Calculated properties

Compound & Symmetry & System & Functional & Result \\
\hline
Ca2 Sr1 Te3 & P-3m1 & - & DFT-PBEsol & lowest optical phonon at the zone centre (negative if imaginary) 68.91 cm⁻¹; mean electronic relative permittivity 6.669; mean lattice thermal conductivity at 300 K 5.835 W/(m K); lattice thermal conductivity across the c axis at 300 K 5.716 W/(m K); lattice thermal conductivity along the c axis at 300 K 6.074 W/(m K); mean lattice thermal conductivity at 300 K with a single isotope of each element 6.015 W/(m K) \\
Cs1 F6 Rb1 Sn2 & Pm & in the CsRbGe2F6 lattice & DFT-r2SCAN & lowest optical phonon at the zone centre (negative if imaginary) 38.76 cm⁻¹ \\
Cs1 F6 Na1 Se1 & P312 & - & PET-MAD-S 1.6+D3(BJ) (machine-learned potential) & lowest optical phonon at the zone centre (negative if imaginary) 28.90 cm⁻¹ \\
Ag1 K1 Te1 & P4/nmm & - & DFT-PBEsol & lowest optical phonon at the zone centre (negative if imaginary) 16.50 cm⁻¹ \\
BiScS3 & P21/m & - & PET-OMAD-S (machine-learned potential) & lowest optical phonon at the zone centre (negative if imaginary) 43.88 cm⁻¹; mean lattice thermal conductivity at 300 K 3.275 W/(m K); mean lattice thermal conductivity at 300 K with a single isotope of each element 3.279 W/(m K) \\
BaZn2Pb3S6 & C2/m & - & DFT-r2SCAN & lowest optical phonon at the zone centre (negative if imaginary) -66.16 cm⁻¹ \\
barium metaniobate & C2/m & - & DFT-HSE06 & lowest optical phonon at the zone centre (negative if imaginary) 86.69 cm⁻¹ \\
In2 S2 Se1 & Imm2 & - & DFT-r2SCAN & lowest optical phonon at the zone centre (negative if imaginary) 22.32 cm⁻¹ \\